Simulation summary

## amorphous oxide with a metal composition of In:Ga:Zn = 1:2:1, O atom (bonded to 2 Ga and 1 Zn; 2.73 Å from the defect) at an O vacancy holding two H (charge 0; as two H on metals; the missing O was bonded to 1 In, 2 Ga and 1 Zn; nearest metals Zn at 1.9 Å, Ga at 2.0 Å, In at 2.2 Å, Ga at 3.0 Å and Ga at 3.2 Å)
r²SCAN results
remark: not checked against measurements; a learned potential made the glass; includes a lasting rearrangement of the glass; with the core hole its sign may differ
initial-state oxygen 1s core-electron binding energy minus its mean value in the film without defects: 0.07 eV
initial-state O 1s core-level shift (CLS) from the same atom's binding energy in the pristine structure: -0.02 eV

## the aqueous cleavage of the Si-O bond of Si(OH)2F-OSiH3 (a cluster model of SiO2) by acid hydrolysis with H3O⁺, 3 further explicit waters, etchant at 1 mol/L, associative path
DLPNO-CCSD(T)/CBS//B3LYP-D4 plus ωB97M-V/SMD solvation results
remark: this method missed its lab check; in ωB97M-V/SMD it lies below a neighboring minimum, so is no barrier from that side; probably too high, as the hydronium must stay beside the bond
ΔG_TS1 relative to the sum of the isolated reactants (Si–O bond making, T = 25 °C): 65.2 kJ mol⁻¹

## polar orthorhombic (Pca21) Hf0.5Zr0.5O2 with Ga on 12.5% of the cation sites and compensating vacancies on 3.12% of the O sites, (111) film, +2% biaxial strain, one Hf14Zr14Ga4O62 SQS
r²SCAN+rVV10 results
remark: the polar phase is strongly distorted
crystal density: 7.707 g/cm^3
effective polar-mode frequency: 256 cm⁻¹

## Si(110) covered with hydrogen except at the reacting site, band of the bend of SiH bonded to Ge and two Si (mixed with the bend of SiH bonded to three Si; 3 modes per cell) at the reacting site before the step SiH2Cl2(g) → SiHCl2* + H* (at two bonded surface atoms (bare Ge and bare Ge)), simulation cell of 1.3 nm²
rev-vdW-DF2 results
remark: not checked against measurements
per-cell infrared absorption intensity for light polarized normal to the surface: 2.6 km/mol

## gaseous SiF(OH)3, name: fluorotrihydroxysilane
ωB97M-V//ωB97X-D3(BJ) results
E(cation, optimized) − E(cation, neutral geometry): -0.85 eV

## single gas-phase pair of neutral Na and Co atoms, lowest electronic state found, relative to the separated-atom limit
scalar-relativistic CCSD(T) results
remark: not checked against measurements
V(r = 0.5 Å): 580.7 eV
V(r = 0.6 Å): 329.1 eV
V(r = 0.7 Å): 200.9 eV
V(r = 0.8 Å): 126.7 eV
V(r = 0.9 Å): 79.03 eV
V(r = 1 Å): 48.68 eV

## gas-phase reaction CoCp(CO)2 + Si(OH)(NH2)3 → Co(OSi(NH2)3)(CO)2 + CpH, second reactant: a molecular model of a silanol on nitride; surface modeled: silicon nitride
transition-state theory with Eckart tunneling on PW6B95-D3(BJ)//ωB97X-D3(BJ) results
remark: not checked against measurements; another of the model's groups binds in the highest saddle, which may lie too low; needs a change of spin, so may be far slower
log10 of the triplet-channel high-pressure limiting rate coefficient in cm³ molecule⁻¹ s⁻¹ at 100 °C: -26.6
log10 of the triplet-channel high-pressure limiting rate coefficient in cm³ molecule⁻¹ s⁻¹ at 200 °C: -24.2
log10 of the triplet-channel high-pressure limiting rate coefficient in cm³ molecule⁻¹ s⁻¹ at 300 °C: -22.6
log10 of the triplet-channel high-pressure limiting rate coefficient in cm³ molecule⁻¹ s⁻¹ at 400 °C: -21.4

## a 2-atom Ta cluster on bare MgO(100), lowest form found, unreacted with the surface
HSE06+D3(BJ)//r²SCAN+rVV10 results
remark: the same calculation in r2SCAN+rVV10 missed its lab check
energy released per atom when isolated adatoms aggregate into the cluster (positive if exothermic): 1.74 eV
energy to remove one atom from the cluster as an isolated adatom: 3.47 eV
average binding energy per atom of the supported cluster, free-atom reference (positive = bound): 3.85 eV

## supported Ir_2 cluster on bare GaN(10-10), lowest-energy structure found, unreacted with the surface
GGA-PBEsol results
remark: the same calculation in r2SCAN+rVV10 missed its lab check
energy released per atom when isolated adatoms aggregate into the cluster (positive if exothermic): 1.18 eV
energy to remove one atom from the cluster as an isolated adatom: 2.37 eV
energy per atom relative to the bulk metal: 2.99 eV
average binding energy per atom of the supported cluster, free-atom reference (positive = bound): 5.39 eV

## Ge(111), with one H on each top Ge atom, etch step (*Ge)3Ge(OH) + HF(g) → (*Ge)2GeF(OH) + *GeH (HF breaking the Ge-Ge back bond), 1.25 nm² cell
HSE06-D3(BJ)//r²SCAN+rVV10 with a ωB97M-V cluster correction results
remark: r2SCAN+rVV10 missed its lab check on barriers; a structure isn't fully relaxed
barrier height relative to the separated reactants: 1.86 eV

## electron-impact fragmentation of GaCl2(NSi2H6) gas into the cation GaCl(NSi2H6)⁺ and the atomic anion Cl⁻
B2GP-PLYP-D3(BJ)//ωB97X-D3(BJ) results
remark: not checked against measurements
thermochemical onset at 0 K: 7.99 eV

## formation of MoH(OH)F4 from MoOF4 and H2 via gas-phase addition
PW6B95-D3(BJ)//ωB97X-D3(BJ) results
remark: not checked against measurements
ΔH_rxn at 298 K: 122.1 kJ mol⁻¹

## Ru2Si [#62], point defect Si_Ru, Wyckoff multiplicity 4, site symmetry .m., lowest-energy configuration found
r²SCAN + dilute-defect thermodynamics with r²SCAN vibrations results
remark: not checked against measurements
log₁₀ of the thermal-equilibrium defect concentration per lattice site at 400 °C at exact stoichiometry: -7.5
log10 of the equilibrium defect site fraction (per lattice site) at 400 °C, 0.2 at.% Ru excess: -12.3
log10 of the equilibrium defect site fraction (per lattice site) at 400 °C, 0.2 at.% Si excess: -2.7

## hydroxylated monoclinic HfO2 (-111) facet with 2.3 terminal OH and 2.3 μ-OH groups per nm², C atom (bonded to 2 H and 2 C; C-C 1.53 to 1.54 Å) of intact adsorbed BuPO3H2, at a coverage of 0.76/nm²
PBEsol ΔSCF on r²SCAN+rVV10 geometries results
remark: its lab check passed, but had no case like this; at best metastable, as a reacted form is lower
BE(C 1s) relative to E_vac of the surface prior to adsorption (single-line experimental calibration): 290.15 eV

## amorphous In-Ga-Zn oxide (In:Ga:Zn = 4:1:1), Ga atom (neighbours O at 1.90, 1.96, 1.98, 2.05, 2.09 and 2.11 Å; nearest metal In at 3.01 Å), defect-free, quenched sample 3
LAK ΔSCF on r²SCAN geometries results
remark: not checked against measurements; a learned potential made the glass
core-electron binding energy shift ΔCEBE of Ga 2p from the Ga mean in the defect-free film: -0.08 eV

## Si3N4 with an amorphous structure, reaction Si-N + HCl → Si-Cl + H-N of one molecule with one Si-N bond, one representative bond, d(Si–N) = 1.8 Å, forming ∠Si–N–Si = 100° and 135°, attacked Si bound to 4 N, leaving N to 3 Si
r²SCAN on r²SCAN+rVV10 geometries results
remark: the same calculation in r2SCAN+rVV10 missed its lab check on reaction energies; a learned potential made the glass; other bonds change too; the molecule splits at another bond first
E(product) − E(empty glass) − E(free molecule): 1.58 eV

## O2-for-Se substitution in a free-standing octahedral (1T) HfSe2 monolayer
r²SCAN+rVV10 results
remark: a shallow level, mostly set by the cell's size; depends on the cell's size; one charge is never the lowest in HSE06 (negative U); such values missed their lab check
(-/2-) defect level above the top of the valence band: 0.48 eV
(-/2-) defect level below the bottom of the conduction band: 0.47 eV
ε(-1/-2) − E_vac: -5.41 eV

## amorphous oxide with a metal composition of In:Ga:Zn = 3:1:1, O vacancy (charge +1; the missing O was bonded to 2 In and 2 Zn; nearest metals Zn at 1.7 Å, In at 2.1 Å, Zn at 2.3 Å, In at 2.4 Å and In at 3.8 Å)
HSE06 on r²SCAN geometries results
remark: not checked against measurements; a learned potential made the glass; it may ionize in a larger cell; this form is never the stable one in HSE06
rms EPR linewidth ΔB_rms (whole pattern, In, Ga and H hyperfine structure): 280.1 mT
rms width of the whole ESR spectrum from In, Ga and H hyperfine coupling with the dominant nucleus omitted: 16.8 mT
normalized participation ratio of the spin density (~170-atom cell): 0.046

## bare hexagonal La2O3(0001)
HSE06//r²SCAN+rVV10 results
remark: a thin slab's edges, which may be those of its other face
VBM energy with respect to the vacuum level: -6.36 eV

## B2 nickel monoaluminide, point defect V_Al
r²SCAN results
remark: not checked against measurements
isotropic elastic dipole (positive for lattice expansion): -6.2 eV

## Al3Sc [Pm-3m], free-standing 1.55 nm diameter [110] nanowire, 64 atoms per repeat, as Al48Sc16
RPBE on rescaled r²SCAN geometries results
g(E_F), electronic density of states per atom at the Fermi level: 0.490 states/(eV atom)

## H transfer from adsorbed H2O2 to adsorbed acac, giving Hacac* + OOH*, on Ir(111), Hacac: acetylacetone (enol), acac: acetylacetonate
RPBE//rev-vdW-DF2 results
remark: not checked against measurements
reaction energy E_rxn, non-interacting separate adsorbates: 0.15 eV

## anatase-type TiO2 with Ti-site co-doping by 1 Bi and 1 Ta per 8 formula units, lowest-energy configuration found, zero stress, space group P1
DD-PBE0 on r²SCAN+rVV10 geometries results
remark: not checked against measurements
calculated E_g: 2.8 eV

## Rh self-diffusion along the coherent interface of Rh(111) with Ru(0001), 1:1 interface supercell, azimuthal rotation 0°, misfit strain of -0.6% and -0.6% taken up by Ru
GGA-PBEsol results
remark: the same calculation in r2SCAN missed its lab check; an idealized interface
rhodium vacancy formation energy: 2.02 eV
self-interstitial formation energy in Rh: 7.02 eV